Calculated properties

crystal & symmetry & system & method & remark & result \\
\hline
Mg-Pt compound MgPt$_{3}$ & Cmmm & substitutional Cd on the Mg site, 1 out of 8 & optB86b-vdW & doubtful: it includes the strain energy of another functional's geometry & substitution energy 1.33 eV \\
europium cobalt silicide EuCo$_{2}$Si$_{2}$ & I4/mmm & - & optB86b-vdW+U & - & net moment 1.41 μB per atom \\
WMo$_{2}$Se$_{2}$Te$_{4}$ & P-6m2 & substitutional As on the Te site (site 2 of 2), 1 out of 16 & rVV10 & - & substitution energy 0.65 eV \\
Sc-W-Cr compound ScWCr$_{4}$ & F-43m & neutral Cr-site vacancy, periodic cell with 24 atoms & r2SCAN meta-GGA & - & density of states within about 0.4 eV of the Fermi level 0.762 states/eV per atom \\